DFT results

Task: estimate the r2SCAN+U result for triclinic NiLiBO3 [P-1].
Answer: E_f -2.12 eV/atom